HISS predicts that Al on Zn's site near the interface of amorphous Al2O3 on amorphous InGaZn4O7 (0.1 Å into the amorphous InGaZn4O7 from interface 1) (remark: one site in one model; shallow levels aren't counted) has a stable charge across the gap of amorphous InGaZn4O7 of 1 e.

RPBE//r2SCAN+rVV10 predicts that the reaction Mg* + F* + Hacac(g) → Mg(acac)* + HF(g) at a top Mg atom (originally bonded to 5 F) on MgF2 (110) (cell area 1.58 nm²) (remark: not checked against measurements) has a reaction energy of the ligand's uptake of 0.40 eV.

PBEsol gives a Si self-interstitial in Mo3Si in Pm-3n (remark: not checked against measurements; its lowest form is Si on Mo's site plus Mo interstitial) an effective formation energy (stoichiometric crystal at 300 °C) of 6.38 eV and a binding energy (positive if they attract) (Si on Mo's site and Mo interstitial) of 3.20 eV.

r2SCAN+rVV10 gives monoclinic Hf0.5Zr0.5O2, space group P21/c, doped with antimony (12.5% of cation sites) and containing 3.12% compensating oxygen vacancies (σ = 0, single SQS configuration, Hf14Zr14Sb4O62) (remark: not checked against measurements) a Hill bulk modulus of 179 GPa and a Hill shear modulus of 80 GPa.

r2SCAN-D4//ωB97X-D3(BJ) predicts that the gas-phase dissociative electron attachment e⁻ + AuMe(CNMe) → Au(CNMe) + CH3⁻ (CNMe: methyl isocyanide) (remark: not checked against measurements) has a thermochemical threshold energy at 0 K of 3.47 eV.

a collision-limit estimate on r2SCAN-D4//PBE0-D3(BJ) gives the gas-phase reaction GaMe2(nPr) → GaMe2 + nPr (remark: not checked against measurements) a log10 of an upper bound on the high-pressure rate constant in s⁻¹ (200 °C) of -10.8, a log10 of an upper bound on the high-pressure rate constant in s⁻¹ (300 °C) of -5.6 and a log10 of an upper bound on the high-pressure rate constant in s⁻¹ (400 °C) of -1.9.

r2SCAN predicts that an O atom (neighbours Ga at 1.82 Å (which has 4 O), Ga at 1.92 Å (4 O), Zn at 1.99 Å (4 O)) in amorphous In-Ga-Zn oxide (In:Ga:Zn = 1:3:2) (defect-free, quenched sample 5) (remark: not checked against measurements; a learned potential made the glass) has an initial-state O 1s binding-energy shift (relative to its element's mean in the defect-free film) of -0.52 eV.

transition-state theory on ωB97M-V//r2SCAN+rVV10 gives the reaction O-H* + Ru(chd)(CO)3 → O-Ru(CO)3(chd·H)* (Ru(chd)(CO)3 = tricarbonyl(1,3-cyclohexadiene)ruthenium) at a full inhibitor layer of acetic acid (bound by AcOH + OH* → C2H3O2* + H2O; 3.4 per nm²) on a-SiO2 with an OH site density of 4.1 sites/nm² (surface cell area 1.45 nm², p = 10 Pa) (remark: not checked against measurements; one patch of a glass that a learned potential made; the product can fall back, so it assumes a further step that takes 1 s; the slab has a lower form; with estimated vibrations) a log10 of the net rate per site in s⁻¹, ignoring competing reactions (150 °C) of -31.7, a log10 of the net rate per site in s⁻¹, ignoring competing reactions (250 °C) of -28.0 and a log10 of the net rate per site in s⁻¹, ignoring competing reactions (350 °C) of -25.9.

ωB97X-D3(BJ) gives gaseous Ga(Me-amd)⁺ (doublet, cation of: (N,N'-dimethylacetamidinato)gallium) a zero-point energy of 3.593 eV.

dielectric-dependent range-separated hybrid r2SCAN gives Zr-substitutional Cr in freestanding ML 1T-ZrS2 (remark: such values missed their lab check) a transition level above valence band (+1/-1) of 0.76 eV, a transition level below conduction band (+1/-1) of 2.10 eV and a transition level relative to the vacuum level (+1/-1) of -6.75 eV.

r2SCAN+rVV10 predicts that Al in place of Zr paired with a vacancy of O at the 180° domain wall on (100) in polar orthorhombic (Pca21) ZrO2 (with the tetragonal pattern kept and the polar layers in register, charge +1, defect at (0, 0, 0) and (0.25, -0.25, 0.25) of the non-polar parent's cell, 3-fold O site, one defect per 51 Å² of wall, wall moving with oxygen staying in its cation tetrahedron) (remark: not checked against measurements; depends on the cell's width) has a barrier for the same area of wall without the defect of 0.171 eV.

LDA predicts that Dy-doped polar orthorhombic HfO2 (Pca2₁) with Dy on 12.5% of cation sites and charge-compensating vacancies on 3.12% of O sites (fully relaxed, one Hf28Dy4O62 special quasirandom structure (SQS), single-domain, x_1 along the long axis and x_3 along P, with P referenced to fluorite) (remark: not checked against measurements) has a piezoelectric constant e33 of -0.82 C/m², a piezoelectric constant e31 of 0.22 C/m², a piezoelectric constant e32 of -0.99 C/m², a piezoelectric constant e15 of 0.33 C/m² and a piezoelectric constant e24 of 0.79 C/m².

ωB97X-D3(BJ) predicts that the gas-phase reaction CoCp(CO) + B(OH)(OSiH3)2 → CoH(OB(OSiH3)2)Cp(CO) (second reactant: a molecular model of boron's hydroxyl; surface modeled: silica) has a H-O distance (broken bond, in the product) of 2.36 Å, a H-O Mayer bond order (broken bond, in the product) of 0.00, a Co-H distance (new bond in the product) of 1.44 Å, a Co-H Mayer bond order (new bond in the product) of 0.83, a Co-O distance (new bond in the product) of 1.87 Å and a Co-O Mayer bond order (new bond in the product) of 0.68.

ωB97M-V//r2SCAN+rVV10 predicts that HF on clean β-Si3N4(10-10) (molecular adsorption, coverage 0.76 nm⁻²) (remark: not checked against measurements; at best metastable, as a reacted form is lower in r2SCAN+rVV10) has an adsorption energy (negative if bound) of -0.70 eV.

r2SCAN-D4//PBE0-D3(BJ) predicts that the gas-phase reaction GeCl3(NHiPr) → GeHCl3 + HN=CMe2 (remark: not checked against measurements) has an activation enthalpy at 298 K (one step) of 241.1 kJ/mol.

PBEsol (partly with r2SCAN force constants) + T-matrix and Boltzmann transport predicts that a Sb dopant on a Ga site in ZnInGaO4 in R3m (direction-averaged, ordered cell, neutral charge state, n_def = 1×10^20 cm^-3) (remark: the same calculation in r2SCAN missed its lab check; the real, disordered material conducts heat much less well) has a lattice thermal conductivity at 300 K (with only the defect's mass change) of 22.3 W/(m K) and a lattice thermal conductivity at 300 K (with only the defect's force-constant change) of 16.6 W/(m K).

PBEsol gives AlN (wurtzite), Ca content 25% and Ti content 25% of cation sites (fully relaxed, single Al24Ca12Ti12N48 SQS, single domain) (remark: not checked against measurements) a piezoelectric constant e33 of 1.94 C/m², a piezoelectric constant e31 of -0.57 C/m², a piezoelectric constant e15 of -0.29 C/m² and a piezoelectric constant e31,f of a clamped film of -1.81 C/m².

r2SCAN + a Boltzmann-Landauer line model gives a polycrystalline C54 TiSi2 interconnect line with a 2 nm nonconducting liner (trench depth = 2 × width, 295 K, diffuse wall scattering, grains as long as the line is wide) (remark: not checked against measurements; some of the line model's inputs missed their lab checks) a resistance per length (10 nm wide trench) of 5440 Ω/μm, a resistance per length (15 nm wide trench) of 1210 Ω/μm, a resistance per length (20 nm wide trench) of 480 Ω/μm and a resistance per length (50 nm wide trench) of 38.3 Ω/μm.

B2GP-PLYP-D3(BJ)//ωB97X-D3(BJ) gives the process ZrCl4(CO)(g) + e⁻ → ZrCl3(CO)(g) + Cl⁺(g) + 2e⁻ (remark: not checked against measurements) a thermochemical threshold energy at 0 K of 17.45 eV.

scalar-relativistic r2SCAN gives the isolated neutral Rb–Ta diatomic system (spin treatment: unrestricted, state: lowest found) a net number of unpaired spins (1.4 Å apart) of 4, a net number of unpaired spins (1.5 Å apart) of 4, a net number of unpaired spins (1.6 Å apart) of 4, a net number of unpaired spins (1.8 Å apart) of 4, a net number of unpaired spins (2 Å apart) of 4 and a net number of unpaired spins (2.2 Å apart) of 4.

r2SCAN predicts that a Sb dopant on a La site in rhombohedral perovskite LaAlO3 has a distance from the Sb atom to its nearest neighbour, O (charge +2) of 2.07 Å, a displacement of the Sb atom from the lattice site (charge +2) of 0.63 Å, a distance from the Sb atom to its nearest neighbour, O (charge 0) of 2.22 Å and a displacement of the Sb atom from the lattice site (charge 0) of 0.51 Å.

r2SCAN gives lead-doped germanium (Fd-3m) with a substitutional dopant concentration of 6.8×10²⁰ cm⁻³ (1.56 at.%) (periodically doped with neutral impurities, r2SCAN cell parameters from before doping, excluding SOC, CB edge read at the L point) (remark: not checked against measurements; the band edge that is followed isn't the host's outermost in this method) a calculated band gap of the undoped host of 0.448 eV.

LAK predicts that F on C's site in a stack of monoclinic HfO2(001) between Ti3AlC(001) electrodes (2.1 Å inside the electrode from interface 1, at a site bonded to 6 Ti, 7.5×10¹³ per cm²) (remark: one site in one model; includes a wider rearrangement of the stack; only its sign was checked against measurements) has a shift of the electron barrier (positive if the effective work function rises) of 0.06 eV.

PBEsol (partly with r2SCAN force constants) + T-matrix and Boltzmann transport gives a C dopant on a Hf site in monoclinic HfO2 (orientationally averaged, 1×10²⁰ cm⁻³ defects in the -4 charge state, C displaced on relaxation into an interstitial–vacancy-like pair, without phonon–carrier scattering) (remark: the same calculation in r2SCAN missed its lab check on dopants that give free carriers; the host's anharmonic force constants fit less well than usual) a lattice thermal conductivity at 300 K (with only the defect's mass change) of 12.2 W/(m K).